First-principles data

| compound | symmetry | method | result |
|---|---|---|---|
| BaAl2ZrO6 | R-3, No. 148 | DFT-PBEsol | shear modulus (VRH average) 54.13 GPa; Young's modulus (Voigt–Reuss–Hill average) 140.0 GPa; elastic stiffness coefficient c11 264.9 GPa; elastic stiffness coefficient c12 84.72 GPa; elastic stiffness coefficient c13 40.55 GPa |
| Sn2TeO5 | P-42_1c, No. 114 | SevenNet-0 (machine-learned potential) | shear modulus (VRH average) 11.12 GPa; Young's modulus (Voigt–Reuss–Hill average) 26.40 GPa; elastic stiffness coefficient c11 21.06 GPa; elastic stiffness coefficient c12 8.29 GPa; elastic stiffness coefficient c13 7.26 GPa; elastic stiffness coefficient c33 44.11 GPa |